According to HSE06, zinc tantalate (P42/mnm, tetragonal) (+1% equibiaxial strain in (100)) has a calculated band gap of 4.37 eV. In experiments on unstrained ZnTa2O6 (Pbcn), the band gap is 4.36 eV.

According to HISS, Mo5Ag2 (C2/m, monoclinic) (with the lattice vectors of Mo5Cu2) has a calculated band gap of 0.00 eV.

According to DD-r2SCANH, Rb2CaBr2I2 (I4/mmm, tetragonal) has a calculated band gap of 6.40 eV.

At the HSE06 level, Co4Cu3 (I4/mmm, tetragonal) (uniaxially strained by -1% along [100]) shows a calculated band gap of 0.00 eV.

According to HLE16, K4Cd4As2BiSb (I4mm, tetragonal) (-2.4% equibiaxial strain in (110)) has a calculated band gap of 0.67 eV.

At the MGGAC level, α-PbO2-type germania (Pbcn, orthorhombic) shows a calculated band gap of 3.45 eV. Measurements on GeO2 (rutile, P42/mnm) find a band gap of 4.68 eV.

According to LDA, Cu2ZnGeTe4 (I-42m, tetragonal) (+1% equibiaxial strain in (110)) has a calculated band gap of 0.00 eV.

At the B3LYP level, LiScNiSi (F-43m, cubic) shows a calculated band gap of 1.43 eV.

At the PBEsol+SOC level, chromium monoxide (P42/mmc, tetragonal) (remark: not the ground state) shows a calculated band gap of 0.00 eV.

At the HSE06 level, AgPtB (P-3m1, trigonal) (uniaxially strained by -2% along [11-20]) shows a calculated band gap of 0.00 eV.

At the LDA level, C10H8BI2N2 (P-1, triclinic) shows a calculated band gap of 0.00 eV.

At the HSE06 level, RuSn4 (P3121, trigonal) shows a calculated band gap of 0.00 eV.

According to r2SCAN+rVV10, AsS2 (P-3m1) has a calculated band gap of 0.00 eV.

According to PBEsol, CoPt4 (R-3m, rhombohedral) (120° spin spiral) has a calculated band gap of 0.00 eV.

At the PBEsol level, wolframite indium tantalate (+2% equibiaxial strain in (010)) shows a calculated band gap of 3.43 eV.

At the r2SCAN+D3(BJ) level, InSe (C2/m) (remark: doubtful: it relaxed to a cell whose proportions differ from the given one's by over 8%) shows a calculated band gap of 1.35 eV. As measured, InSe (γ, R3m) has a band gap of 1.29 eV.